rev-vdW-DF2//r²SCAN+rVV10 run on rebonded SB steps on clean Si(001)-(2×1), reaction SiH2Cl2(g) → SiHCl2* + H* (dissociative adsorption) at two neighbouring rebonded atoms at a step's foot (bare Si and bare Si), 4.73 nm² simulation cell (remark: not checked against measurements; the steps were kept buckled, though a level form with spins is lower in some methods) finished: adsorption energy before reaction (negative if bound) = -0.63 eV
RPBE//r²SCAN+rVV10 run on α-cristobalite SiO2(101) with 4.9 single silanols per nm², reaction O-H* + SiMe3(OMe) → O-SiMe3* + MeOH (first ligand exchange), 1.63 nm² cell (remark: not checked against measurements) finished: adsorption energy before reaction (negative if bound) = -0.03 eV, reaction energy (from the separated reactants to the separated products) = -0.04 eV, reaction energy (from the separated reactants to the adsorbed products, before desorption) = -0.27 eV, desorption energy of the gaseous product = 0.23 eV
r²SCAN+rVV10 run on clean Si(001)-2×1, reaction Si3H8(g) → SiH(SiH3)2* + H* (dissociative adsorption) at the two atoms of one dimer (bare Ge and bare Ge), 2.36 nm² cell (remark: not checked against measurements) finished: adsorption energy before reaction (negative if bound) = -0.76 eV, reaction energy (from the separated reactants to the product) = -2.19 eV
HSE06-D3(BJ)//r²SCAN+rVV10 with a ωB97M-V cluster correction run on NH2/NH-terminated β-Si3N4(0001) (6.0 NH2/nm², 6.0 NH/nm²), etch step (*N)2(*NH)SiF + HF(g) → (*N)2SiF2···*NH2 (HF adding across the Si-N back bond (to *NH); biaxially strained by +2%), lateral cell size: 1.56 nm² (remark: not checked against measurements) finished: adsorption energy before reaction (negative if bound) = -0.46 eV, reaction energy (from the separated reactants to the product) = 0.20 eV